{"compound": "solution-phase equilibrium C2H4NO2⁻ + [Cd(H2O)7]²⁺ ⇌ [Cd(C2H4NO2)(H2O)4]⁺ + 3 H2O (solvent: water)", "system": "ligand, in any protonation state: glycinate", "method": "r2SCAN-D4/SMD//B3LYP-D4 with no outer waters", "remark": "the same calculation in ωB97M-V/SMD missed its lab check; the method's mean absolute error on like measurements is 8.8 log units", "log10 of the binding constant at 25 °C": 12.3}
{"compound": "amorphous In2O3", "system": "O atom (bonded to 3 In; 3.85 Å from the defect) at interstitial H (charge -1; as H on metal; nearest metals In at 1.9 Å, In at 2.0 Å, In at 2.8 Å, In at 2.8 Å and In at 3.1 Å)", "method": "DFT (r2SCAN)", "remark": "not checked against measurements; a learned potential made the glass; usually not the lowest form at this charge; includes a lasting rearrangement of the glass; without the cell's charged background, about 0.2 eV higher per unit of positive charge; with the core hole its sign may differ", "initial-state O 1s binding-energy shift (relative to its element's mean in the defect-free film) [eV]": -0.45, "initial-state O 1s binding-energy shift (relative to the same atom without the defect) [eV]": 0.07}
{"compound": "CH2NCH2/β-Mo2N(001) (mixed Mo/N termination)", "method": "r2SCAN+rVV10//rev-vdW-DF2", "remark": "the same calculation in rev-vdW-DF2 missed its lab check; the program warned about an electronic state", "formation energy (against CH4(g), NH3(g) and H2(g)) [eV]": 1.16}
{"compound": "*Al(C2H5)2F → *Al(C2H5)2 + *F on the Al/Ni-terminated NiAl(110) facet", "method": "RPBE//rev-vdW-DF2", "remark": "this method puts whole depositions too far uphill", "reaction energy (each species adsorbed separately) [eV]": 0.44}
{"compound": "an O vacancy with 2 N in place of 2 O beside it near the interface of amorphous HfO2 on amorphous In2O3", "system": "2.4 Å into the amorphous In2O3 from interface 1", "method": "hybrid DFT (HSE06)", "remark": "one site in one model", "net spin moment (charge state +2) [μB]": 0.00}
{"compound": "tungsten (W)", "space_group": "Im-3m", "system": "Re replacing W at the coherent twin interface with (112) twin plane", "method": "PBEsol on r2SCAN geometries", "remark": "not checked against measurements", "segregation energy (on the site nearest the fault plane, negative if bound) [eV]": -0.163, "segregation energy (on the lowest site near the fault, negative if bound) [eV]": -0.228}
{"compound": "amorphous InGaZnO_x (In/Ga/Zn molar ratio 5/1/6)", "system": "O atom (of a hydroxyl; neighbours In at 2.14 Å (which has 5 O), In at 2.20 Å (6 O), Zn at 2.47 Å (5 O); H at 0.994 Å; 0.99 Å from the defect) at interstitial H (charge +1; as a hydroxyl; nearest metals In at 2.5 Å, In at 2.7 Å, In at 2.7 Å, Zn at 2.8 Å and Zn at 3.0 Å), spectral broadening 1 eV, measured ZnO peak used as the energy calibration standard", "method": "r2SCAN with a full core hole", "remark": "such values missed their lab check; a learned potential made the glass", "onset of the O K-edge absorption (where the cross-section reaches 0.25 Mb) [eV]": 532.79, "centroid of the O K-edge absorption (over 528 to 548 eV) [eV]": 539.40, "peak energy of the O K-edge absorption (1st of 3 peaks) [eV]": 534.2, "peak energy of the O K-edge absorption (2nd of 3 peaks) [eV]": 538.6, "peak energy of the O K-edge absorption (3rd of 3 peaks) [eV]": 540.3}
{"compound": "V_O defect in the interface region of Si4O5N2 on Si(001)", "system": "depth 0.3 Å in a-Si4O5N2 from interface 1, site with 2 Si bonds, Fermi level at the Si valence-band maximum, referenced to O2 molecules", "method": "DFT (r2SCAN)", "remark": "one site in one model; not checked against measurements", "formation energy (charge 0) [eV]": 4.76}